alpha-quartz silicon(IV) oxide, B–Ga complex (BSi–GaSi), charge -1, spin 1/2, about C1 symmetry, nucleus: O with 1 B at 1.44 Å and 1 Si at 1.60 Å, 2.3 Å from the atom with the most spin by DD-PBE0 on HSE06 geometries -> isotropic ¹⁷O hyperfine coupling a -18.9 MHz, axial ¹⁷O hyperfine coupling b (A∥ = a + 2b) -8.70 MHz, quadrupole coupling eQVzz/h of ¹⁷O -6.17 MHz, net spin on the atom (in its Voronoi cell) 0.044 electrons
baddeleyite-type hafnium(IV) oxide, Sn replacing Hf (SnHf), charge +1, spin 1/2, about C1 symmetry, nucleus: O with 2 Hf at 2.05 to 2.08 Å and 1 Sn at 2.10 Å, 2.71 Å from the atom with the most spin by DD-PBE0 on HSE06 geometries -> isotropic ¹⁷O hyperfine coupling a -4.21 MHz, axial ¹⁷O hyperfine coupling b (A∥ = a + 2b) -7.55 MHz, quadrupole coupling eQVzz/h of ¹⁷O -1.66 MHz, net spin on the atom (in its Voronoi cell) 0.041 electrons